DFT results

| compound | symmetry | system | theory | remark | bulk modulus [GPa] |
|---|---|---|---|---|---|
| Zr2Cu2GeSiSb2 | P-4m2 | - | PBEsol | - | 115 |
| L10 PtV | - | - | PBEsol | - | 270 |
| Al₂Co | I4/mmm | - | PBEsol | - | 152 |
| Cd6ZnTe7 | R3m | - | MACE-MPA-0 (machine-learned potential) | - | 34 |
| RuFe₂Cr | I4/mmm | - | PBEsol | doubtful | 251 |
| PbGeO₄ | Cmmm | - | PBEsol | - | 176 |
| Cu₂Ni₄Co | C2/m | - | PET-OMat-S (machine-learned potential) | - | 187 |
| In₂CaAs₂ | P6₃/mmc | - | PET-OMat-S (machine-learned potential) | - | 44 |
| LuNiPb | P63mc | - | PET-OMat-S (machine-learned potential) | - | 79 |
| SnPdTi₆ | P3 | - | PET-OMat-S (machine-learned potential) | - | 121 |
| Ga₄AlCu₃Ca₂ | P-4m2 | - | PET-OMat-S (machine-learned potential) | - | 66 |
| Cu₂TlCsCl₄ | I222 | - | PET-MAD-S 1.6+D3(BJ) (machine-learned potential) | - | 14 |
| Cd2InSbO6 | R3 | - | PBEsol | - | 156 |
| TiMoCo6 | Fm-3m | - | r2SCAN | - | 264 |
| ZnLaMg₄ | Pmma | - | PET-OMAD-S (machine-learned potential) | - | 40 |
| Bi₂PbO₆ | P-31m | - | PBEsol | - | 84 |
| Al₁₃C₂ | R-3m | - | PBEsol | - | 70 |
| NiBaGe₂ | Cmcm | - | MACE-MPA-0 (machine-learned potential) | - | 57 |
| V₂MoGe | Ama2 | - | PET-OMat-S (machine-learned potential) | - | 188 |
| Pb3MgTeSSe2 | C2/m | - | MACE-MPA-0 (machine-learned potential) | - | 42 |
| Ba3HfZr2As6 | C2/m | on the lattice of Ba3HfZr2P6 | r2SCAN | - | 92 |
| Cu₃Ag₅ | P2/m | - | EAM (force field) | - | 121 |
| NiHf₄As | P4/mcc | - | PBEsol | - | 142 |
| Ru₄TaNb₃ | P4/mmm | - | PBEsol | - | 249 |